DFT results

compound, space group, method, computed band gap [eV]
Fe5GaNi6, C2/m, HSE12s, 0.00